Simulation summary

HSE06 with spin–orbit coupling predicts that KTiPSe$_{5}$ (C2/m, #12) has a relaxation-time-normalized electrical conductivity of the undoped crystal at 900 K of 0.00042 ×10¹⁸ per Ω m s.
r²SCAN predicts that YFe4P12 (Im-3) has an enthalpy of formation of -0.5 eV per atom.
r2SCAN+rVV10 gives MgHgSe2 (R3m) a single-axis rms displacement u$_{rms}$ (Mg, 0 K) of 0.062 Å, a single-axis rms displacement u$_{rms}$ (Hg, 0 K) of 0.050 Å and a single-axis rms displacement u$_{rms}$ (Se, 0 K) of 0.048 Å.
r2SCAN+U and HSE06 predicts that MnZrSnO$_{6}$ (P4$_{2}$nm, #102) has an ω$_{LO}$,max of 765 cm^-1.
HSE gives sodium zinc orthosilicate (Pc, #7) an ε$_{∞}$ of 2.54, a real part of the refractive index of 1.59, an optical birefringence of 0.016, a normal-incidence reflectance below the band gap of 0.052 and an electronic part of the polarisability (α$_{el}$) of 8.06 Å³ per formula unit.
r2SCAN+U+rVV10 and HSE06 predicts that Cs$_{3}$Cr$_{2}$Cl$_{9}$ (P6$_{3}$/mmc, #194) has an ε$_{∞}$ of 2.97, an ε$_{0}$ − ε$_{∞}$ of 2.16, a real part of the refractive index of 1.72, an optical birefringence of 0.045, a normal-incidence reflectance below the band gap of 0.071 and an electronic part of the polarisability (α$_{el}$) of 37.2 Å³ per formula unit.
r²SCAN gives BaY$_{2}$Si$_{2}$O$_{7}$F$_{2}$ (P$\bar{1}$, #2) a Fröhlich coupling constant α for electrons of 3.43, a stabilisation energy of the electron polaron of 210 meV, a polaron-renormalized electron effective mass of 1.9 mₑ, a Fröhlich polaron coupling constant for holes of 12.3 and a mean polar LO phonon energy of 58 meV.
r2SCAN+rVV10 predicts that TlNdSe$_{2}$ (R$\bar{3}$m, #166) (at 300 K) has a 50% thermal conductivity accumulation frequency of 36 cm^-1 and a 90% thermal conductivity accumulation frequency of 141 cm^-1.